Calculated properties

ZnSiN2 (I-42d), (101) surface / r2SCAN (remark: may be polar) / surface energy σ 2.87 J m⁻²
tetragonal NbSr2O4(101) surface (I4/mmm, #139) / r2SCAN+rVV10 / surface energy σ 1.04 J m⁻²